First-principles data

Within r2SCAN with spin–orbit coupling, p-type transport in WSc$_{2}$O$_{6}$ in P321 (remark: The holes are so heavy that they may hop rather than move in bands, which the calculation assumes) is found to have a Seebeck coefficient at 900 K (doping 1e+18 per cm³) of 870 μV/K, a Seebeck coefficient at 900 K (doping 1e+19 per cm³) of 672 μV/K, a Seebeck coefficient at 900 K (doping 1e+20 per cm³) of 473 μV/K and a Seebeck coefficient at 900 K (doping 1e+21 per cm³) of 276 μV/K.

Electrons in CsReF8 in P4/nmm was studied in HSE06 with spin–orbit coupling (remark: The electrons are so heavy that they may hop rather than move in bands, which the calculation assumes), where its Seebeck coefficient at 900 K (doping 1e+18 per cm³) equals -812 μV/K, its Seebeck coefficient at 900 K (doping 1e+19 per cm³) equals -614 μV/K, its Seebeck coefficient at 900 K (doping 1e+20 per cm³) equals -415 μV/K and its Seebeck coefficient at 900 K (doping 1e+21 per cm³) equals -210 μV/K.

Within r2SCAN with spin–orbit coupling, conduction electrons in Mg$_{2}$La$_{3}$Sb$_{3}$O$_{14}$ in R$\bar{3}$m is found to have a Seebeck coefficient at 900 K (doping 1e+18 per cm³) of -530 μV/K, a Seebeck coefficient at 900 K (doping 1e+19 per cm³) of -334 μV/K and a Seebeck coefficient at 900 K (doping 1e+20 per cm³) of -153 μV/K.

Within HSE06 with spin–orbit coupling, conduction electrons in NbAg$_{3}$S$_{4}$ in P$\bar{4}$3m is found to have a Seebeck coefficient at 900 K (doping 1e+18 per cm³) of -758 μV/K, a Seebeck coefficient at 900 K (doping 1e+19 per cm³) of -559 μV/K, a Seebeck coefficient at 900 K (doping 1e+20 per cm³) of -362 μV/K and a Seebeck coefficient at 900 K (doping 1e+21 per cm³) of -167 μV/K.

Conduction electrons in titanite-type CaGe$_{2}$O$_{5}$ in C2/c was studied in HSE06 with spin–orbit coupling, where its Seebeck coefficient at 900 K (doping 1e+18 per cm³) equals -504 μV/K, its Seebeck coefficient at 900 K (doping 1e+19 per cm³) equals -308 μV/K and its Seebeck coefficient at 900 K (doping 1e+20 per cm³) equals -132 μV/K.

Conduction electrons in BiTeSe in C2/m was studied in HSE06 with spin–orbit coupling, where its Seebeck coefficient at 900 K (doping 1e+18 per cm³) equals 55 μV/K, its Seebeck coefficient at 900 K (doping 1e+19 per cm³) equals -98 μV/K, its Seebeck coefficient at 900 K (doping 1e+20 per cm³) equals -241 μV/K and its Seebeck coefficient at 900 K (doping 1e+21 per cm³) equals -137 μV/K.

Conduction electrons in CuBiS$_{2}$ in Pnma was studied in HSE06 with spin–orbit coupling, where its Seebeck coefficient at 900 K (doping 1e+18 per cm³) equals -600 μV/K, its Seebeck coefficient at 900 K (doping 1e+19 per cm³) equals -548 μV/K, its Seebeck coefficient at 900 K (doping 1e+20 per cm³) equals -355 μV/K and its Seebeck coefficient at 900 K (doping 1e+21 per cm³) equals -170 μV/K.

Conduction electrons in hexagonal DyO$_{3}$H$_{3}$ was studied in r2SCAN with spin–orbit coupling, where its Seebeck coefficient at 900 K (doping 1e+18 per cm³) equals -568 μV/K, its Seebeck coefficient at 900 K (doping 1e+19 per cm³) equals -370 μV/K, its Seebeck coefficient at 900 K (doping 1e+20 per cm³) equals -184 μV/K and its Seebeck coefficient at 900 K (doping 1e+21 per cm³) equals -54 μV/K.

Conduction electrons in ZnBi$_{2}$O$_{4}$ in C2/m was studied in HSE06 with spin–orbit coupling, where its Seebeck coefficient at 900 K (doping 1e+18 per cm³) equals -622 μV/K, its Seebeck coefficient at 900 K (doping 1e+19 per cm³) equals -424 μV/K, its Seebeck coefficient at 900 K (doping 1e+20 per cm³) equals -231 μV/K and its Seebeck coefficient at 900 K (doping 1e+21 per cm³) equals -71 μV/K.

Within r2SCAN with spin–orbit coupling, electrons in IrSbS in Pca21 is found to have a Seebeck coefficient at 900 K (doping 1e+18 per cm³) of -598 μV/K, a Seebeck coefficient at 900 K (doping 1e+19 per cm³) of -407 μV/K, a Seebeck coefficient at 900 K (doping 1e+20 per cm³) of -222 μV/K and a Seebeck coefficient at 900 K (doping 1e+21 per cm³) of -120 μV/K.

P-type transport in AsOF in Cc was studied in r2SCAN with spin–orbit coupling, where its Seebeck coefficient at 900 K (doping 1e+18 per cm³) equals 775 μV/K, its Seebeck coefficient at 900 K (doping 1e+19 per cm³) equals 577 μV/K, its Seebeck coefficient at 900 K (doping 1e+20 per cm³) equals 379 μV/K and its Seebeck coefficient at 900 K (doping 1e+21 per cm³) equals 185 μV/K.

Within r2SCAN with spin–orbit coupling, conduction electrons in W$_{3}$CrO$_{12}$ in P1 is found to have a Seebeck coefficient at 900 K (doping 1e+18 per cm³) of -834 μV/K, a Seebeck coefficient at 900 K (doping 1e+19 per cm³) of -636 μV/K, a Seebeck coefficient at 900 K (doping 1e+20 per cm³) of -438 μV/K and a Seebeck coefficient at 900 K (doping 1e+21 per cm³) of -238 μV/K.

Within r2SCAN with spin–orbit coupling, p-type transport in SnCu$_{2}$O$_{3}$ in Imm2 (remark: The undoped crystal's own electrons and holes change the coefficient by 10 μV/K or more up to 10²¹ per cm³ at 300 K, up to 10²¹ at 600 K and up to 10²¹ at 900 K, and the second set's often at heavier doping and lower temperature too. Those values, of which some even have their sign reversed, hang on the overlap, and on giving electrons and holes the same relaxation time. r2SCAN can close a real gap. HSE06 gives these bands no gap) is found to have a Seebeck coefficient at 900 K (doping 1e+18 per cm³) of -26 μV/K, a Seebeck coefficient at 900 K (doping 1e+19 per cm³) of -25 μV/K, a Seebeck coefficient at 900 K (doping 1e+20 per cm³) of -21 μV/K and a Seebeck coefficient at 900 K (doping 1e+21 per cm³) of 20 μV/K.

Within HSE06 with spin–orbit coupling, electrons in MgMo2O7 in P21 (remark: The electrons are so heavy that they may hop rather than move in bands, which the calculation assumes) is found to have a Seebeck coefficient at 900 K (doping 1e+18 per cm³) of -816 μV/K, a Seebeck coefficient at 900 K (doping 1e+19 per cm³) of -618 μV/K, a Seebeck coefficient at 900 K (doping 1e+20 per cm³) of -420 μV/K and a Seebeck coefficient at 900 K (doping 1e+21 per cm³) of -222 μV/K.

Within HSE06 with spin–orbit coupling, conduction electrons in Mg$_{2}$BN$_{2}$Br in C2/c is found to have a Seebeck coefficient at 900 K (doping 1e+18 per cm³) of -500 μV/K, a Seebeck coefficient at 900 K (doping 1e+19 per cm³) of -305 μV/K and a Seebeck coefficient at 900 K (doping 1e+20 per cm³) of -130 μV/K.

P-type transport in beta-BiB$_{3}$O$_{6}$ in P2$_{1}$/c was studied in r2SCAN with spin–orbit coupling, where its Seebeck coefficient at 900 K (doping 1e+18 per cm³) equals 717 μV/K, its Seebeck coefficient at 900 K (doping 1e+19 per cm³) equals 518 μV/K, its Seebeck coefficient at 900 K (doping 1e+20 per cm³) equals 321 μV/K and its Seebeck coefficient at 900 K (doping 1e+21 per cm³) equals 129 μV/K.

Conduction electrons in ordered MgTe$_{0.25}$Se$_{0.75}$ in R3m was studied in r2SCAN with spin–orbit coupling, where its Seebeck coefficient at 900 K (doping 1e+18 per cm³) equals -447 μV/K, its Seebeck coefficient at 900 K (doping 1e+19 per cm³) equals -255 μV/K and its Seebeck coefficient at 900 K (doping 1e+20 per cm³) equals -107 μV/K.

P-type transport in ordered CuIn$_{0.5}$Al$_{0.5}$S$_{2}$ in I$\bar{4}$2m was studied in r2SCAN with spin–orbit coupling (remark: The undoped crystal's own electrons and holes change the coefficient by 10 μV/K or more up to 10¹⁸ per cm³ at 900 K, and the second set's often at heavier doping and lower temperature too. Those values hang on the gap, and on giving electrons and holes the same relaxation time. r2SCAN usually makes a gap too narrow. HSE06 gives these bands a gap of 1.75 eV), where its Seebeck coefficient at 900 K (doping 1e+18 per cm³) equals 294 μV/K, its Seebeck coefficient at 900 K (doping 1e+19 per cm³) equals 574 μV/K, its Seebeck coefficient at 900 K (doping 1e+20 per cm³) equals 387 μV/K and its Seebeck coefficient at 900 K (doping 1e+21 per cm³) equals 206 μV/K.

Conduction electrons in CuGaS$_{2}$O$_{8}$ in C2/m was studied in r2SCAN with spin–orbit coupling, where its Seebeck coefficient at 900 K (doping 1e+18 per cm³) equals -563 μV/K, its Seebeck coefficient at 900 K (doping 1e+19 per cm³) equals -366 μV/K and its Seebeck coefficient at 900 K (doping 1e+20 per cm³) equals -180 μV/K.

Electrons in double perovskite Ba2ScNbO6 in Fm-3m was studied in HSE06 with spin–orbit coupling, where its Seebeck coefficient at 900 K (doping 1e+18 per cm³) equals -761 μV/K, its Seebeck coefficient at 900 K (doping 1e+19 per cm³) equals -562 μV/K, its Seebeck coefficient at 900 K (doping 1e+20 per cm³) equals -365 μV/K and its Seebeck coefficient at 900 K (doping 1e+21 per cm³) equals -174 μV/K.

Within r2SCAN with spin–orbit coupling, conduction electrons in AlMoB MAB phase (remark: The undoped crystal's own electrons and holes change the coefficient by 10 μV/K or more up to 10²¹ per cm³ at 300 K, up to 10²¹ at 600 K and up to 10²¹ at 900 K, and the second set's often at heavier doping and lower temperature too. Those values hang on the overlap, and on giving electrons and holes the same relaxation time. r2SCAN can close a real gap. HSE06 gives these bands no gap) is found to have a Seebeck coefficient at 900 K (doping 1e+18 per cm³) of -15 μV/K, a Seebeck coefficient at 900 K (doping 1e+19 per cm³) of -15 μV/K, a Seebeck coefficient at 900 K (doping 1e+20 per cm³) of -16 μV/K and a Seebeck coefficient at 900 K (doping 1e+21 per cm³) of -20 μV/K.

Within HSE06 with spin–orbit coupling, electrons in Ag2MgGeS4 in Pmn21 is found to have a Seebeck coefficient at 900 K (doping 1e+18 per cm³) of -462 μV/K, a Seebeck coefficient at 900 K (doping 1e+19 per cm³) of -268 μV/K and a Seebeck coefficient at 900 K (doping 1e+20 per cm³) of -111 μV/K.

Within r2SCAN with spin–orbit coupling, p-type transport in Cd$_{2}$OsC$_{6}$N$_{6}$ in P$\bar{3}$1m is found to have a Seebeck coefficient at 900 K (doping 1e+18 per cm³) of 726 μV/K, a Seebeck coefficient at 900 K (doping 1e+19 per cm³) of 528 μV/K, a Seebeck coefficient at 900 K (doping 1e+20 per cm³) of 332 μV/K and a Seebeck coefficient at 900 K (doping 1e+21 per cm³) of 152 μV/K.

P-type transport in CdAg$_{2}$SiS$_{4}$ in I$\bar{4}$2m was studied in r2SCAN with spin–orbit coupling, where its Seebeck coefficient at 900 K (doping 1e+18 per cm³) equals 735 μV/K, its Seebeck coefficient at 900 K (doping 1e+19 per cm³) equals 538 μV/K, its Seebeck coefficient at 900 K (doping 1e+20 per cm³) equals 342 μV/K and its Seebeck coefficient at 900 K (doping 1e+21 per cm³) equals 162 μV/K.